Formula  System  Functional  Result
gaseous PFBr  name: bromofluorophosphorus  ωB97M-V//ωB97X-D3(BJ)  proportion of P 3p character in the extra electron's orbital in the optimised anion structure 85 %; proportion of Br 4p character in the extra electron's orbital in the optimised anion structure 7 %; proportion of F 2p character in the extra electron's orbital in the optimised anion structure 6 %; root-mean-square radius of the excess electron's orbital at the optimized anion geometry 1.7 Å
gaseous P(iPr)Cl2  name: dichloro(isopropyl)phosphine  ωB97M-V//ωB97X-D3(BJ)  proportion of P 3p character in the extra electron's orbital in the optimised anion structure 71 %; proportion of Cl 3p character in the extra electron's orbital in the optimised anion structure 22 %; root-mean-square radius of the excess electron's orbital at the optimized anion geometry 1.9 Å
gaseous PCl2(OSiMe3)  name: dichloro(trimethylsiloxy)phosphine  ωB97M-V//ωB97X-D3(BJ)  proportion of P 3p character in the extra electron's orbital in the optimised anion structure 71 %; proportion of Cl 3p character in the extra electron's orbital in the optimised anion structure 17 %; proportion of O 2p character in the extra electron's orbital in the optimised anion structure 8 %; root-mean-square radius of the excess electron's orbital at the optimized anion geometry 1.8 Å